Calculated properties

[GGA-PBEsol] geikielite (magnesium titanate) in R-3, #148, Ta atom occupying a Mg lattice site (Ta_Mg), 1 in 14: net spin magnetization integrated over the cell = 3 μB, maximum local spin moment = 0.200 μB
[r2SCAN+D4] Ga₂Al₂P₃As in Pm, #6, neutral vacant Al site (Va_Al) (next to 2 As and 2 P), 32-atom cell, from the pure elements (remark: doubtful: it includes the strain energy of another functional's geometry): formation energy = 4.89 eV